First-principles data

Ga3AlP3As [No. 25], point defect Vac_{Ga}^{×} (site 2 of 3), 32-atom cell
functional: DFT (PBEsol)
remark: doubtful
net spin magnetic moment per cell: 0.283 μB
maximum site-projected spin moment: 0.055 μB

ordered In0.5Ga0.5N [No. 9], point defect Cd_{In} (site 1 of 2), 1 in 12
functional: rev-vdW-DF2
remark: doubtful
net spin magnetic moment per cell: 0.463 μB
maximum site-projected spin moment: 0.071 μB

K2NaInP2 [No. 15], point defect P_{i}^{×}, 24-atom cell
functional: r2SCAN meta-GGA
remark: doubtful
net spin magnetic moment per cell: 0.998 μB

CaVF4 [I41md], Cl substituting for F (next to 1 Ca and 2 V), 1 in 16
functional: r2SCAN meta-GGA
net spin magnetic moment per cell: 12 μB
maximum site-projected spin moment: 2.444 μB

BC8 elemental silicon, substitutional vanadium impurity, 1 in 64
functional: DFT (PBEsol)
remark: doubtful: the moment doesn't fit the electron count, so bands are partly filled on this k-mesh
net spin magnetic moment per cell: 1.75 μB
maximum site-projected spin moment: 1.345 μB

ZrO2 [Pca21], Ag substituting for Zr, 1 in 8
functional: r²SCAN+D3(BJ)
net spin magnetic moment per cell: 1 μB
maximum site-projected spin moment: 0.429 μB

Mg3In2Ge3N8 [P-4], Na substituting for Mg (site 1 of 2), 1 in 6
functional: r²SCAN+D3(BJ)-ATM
net spin magnetic moment per cell: 1 μB
maximum site-projected spin moment: 0.391 μB

BaCaZnS3 [No. 63], point defect Vac_{Ca}^{×}, 36-atom cell
functional: r2SCAN meta-GGA
remark: doubtful: the moment doesn't fit the electron count, so bands are partly filled on this k-mesh
net spin magnetic moment per cell: 1.501 μB
maximum site-projected spin moment: 0.176 μB

Sr2GeO4 (strontium orthogermanate) [No. 70], point defect In_{Ge}, 1 in 4
functional: DFT-LDA
net spin magnetic moment per cell: 0.997 μB
maximum site-projected spin moment: 0.136 μB

AgMnO2 [No. 12], point defect Vac_{Mn}^{×}, 36-atom cell
functional: SCAN+rVV10
remark: not the ground state
net spin magnetic moment per cell: 28.96 μB
maximum site-projected spin moment: 3.730 μB

Ag3TiF7 [R3m], V substituting for Ti, 1 in 4
functional: r2SCAN meta-GGA
net spin magnetic moment per cell: 1 μB
maximum site-projected spin moment: 0.941 μB

SiO2 (silicon(IV) oxide) [No. 19], point defect Be_{Si} (site 2 of 2), 6.25% Be
functional: r2SCAN meta-GGA
net spin magnetic moment per cell: 2 μB
maximum site-projected spin moment: 0.392 μB

NiAs-type MgTe [P63/mmc], Fe substituting for Mg, 1 in 36
functional: SCAN+rVV10
net spin magnetic moment per cell: 4 μB
maximum site-projected spin moment: 3.420 μB

NbVO5 [Pnma], Zr substituting for V, 1 in 4
functional: vdW-DF-C09
remark: doubtful
net spin magnetic moment per cell: 0.497 μB
maximum site-projected spin moment: 0.054 μB

Cd2SPo [No. 122], point defect Bi_{Po}, 1 in 8
functional: TASK
net spin magnetic moment per cell: 0.998 μB
maximum site-projected spin moment: 0.308 μB

MgGdIn [No. 189], point defect Vac_{In}^{×} (next to 3 Gd and 6 Mg), 27-atom cell
functional: r2SCAN meta-GGA
net spin magnetic moment per cell: 65.88 μB
maximum site-projected spin moment: 6.922 μB

ScGaAl2N4 [No. 65], point defect Ge_{Ga}, 1 in 4
functional: HSE06 hybrid DFT
remark: doubtful
net spin magnetic moment per cell: 0.250 μB
maximum site-projected spin moment: 0.092 μB

perovskite YTiO3 [No. 62], point defect Eu_{Y}, 1 in 8
functional: HSE06 hybrid DFT
net spin magnetic moment per cell: 14 μB
maximum site-projected spin moment: 6.487 μB

HCrO2 [No. 9], point defect O_{i}^{×}, 32-atom cell
functional: DFT-LDA
net spin magnetic moment per cell: 0.000 μB
maximum site-projected spin moment: 2.698 μB

FeGa3 (iron trigallide) [No. 136], point defect Re_{Fe}, 1 in 8
functional: r2SCAN meta-GGA
remark: doubtful
net spin magnetic moment per cell: 1 μB
maximum site-projected spin moment: 1.512 μB

NaCuZrS3 [Cmcm], Mn substituting for Cu, 1 in 6
functional: r²SCAN+rVV10
net spin magnetic moment per cell: 4.003 μB
maximum site-projected spin moment: 3.857 μB

Na2ScCrSe4 [No. 10], point defect Co_{Cr}, 1 in 4
functional: r²SCAN+rVV10
net spin magnetic moment per cell: 11 μB
maximum site-projected spin moment: 3.089 μB

Tl4PbTe3 [I4/mcm], Sb substituting for Te (10-fold site), 16.7% Sb
functional: TM
remark: doubtful
net spin magnetic moment per cell: 0.366 μB
maximum site-projected spin moment: 0.067 μB

Mg2ZnS3 [No. 9], point defect In_{Zn}, 1 in 6
functional: SOGGA
remark: doubtful: the moment doesn't fit the electron count, so bands are partly filled on this k-mesh
net spin magnetic moment per cell: 0.888 μB
maximum site-projected spin moment: 0.223 μB

BaRuO4F [No. 12], point defect N_{O} (site 3 of 3), 1 in 16
functional: vdW-DF
net spin magnetic moment per cell: 3 μB
maximum site-projected spin moment: 0.484 μB

stannite-type Cu2CdSiTe4, point defect Ru_{Cd}, 1 in 4
functional: r2SCAN meta-GGA
remark: doubtful: the moment doesn't fit the electron count, so bands are partly filled on this k-mesh
net spin magnetic moment per cell: 0.815 μB
maximum site-projected spin moment: 0.565 μB

CsNaPbF6 [P312], In substituting for Pb, 16.7% In
functional: DFT-LDA
net spin magnetic moment per cell: 1 μB
maximum site-projected spin moment: 0.149 μB

Sr4HfCoO8 [No. 65], point defect Vac_{O}^{×} (next to 1 Hf), 28-atom cell
functional: r2SCAN meta-GGA
net spin magnetic moment per cell: 8 μB
maximum site-projected spin moment: 3.011 μB

MnHgSe2 [No. 194], point defect Vac_{Se}^{×}, 32-atom cell
functional: HSE06 hybrid DFT
net spin magnetic moment per cell: 26.44 μB
maximum site-projected spin moment: 4.019 μB

β-Sr2SiO4 [P21/c], Cu substituting for Si, 1 in 4
functional: DFT (PBEsol)
net spin magnetic moment per cell: 3 μB
maximum site-projected spin moment: 0.967 μB

CdHgGeSe4 [I-4], neutral Hg vacancy, 35-atom cell
functional: AM05
net spin magnetic moment per cell: 2 μB
maximum site-projected spin moment: 0.416 μB

KBa4Bi3O [No. 69], point defect Eu_{Ba}, 1 in 16
functional: DFT (PBEsol)
net spin magnetic moment per cell: 7 μB
maximum site-projected spin moment: 6.598 μB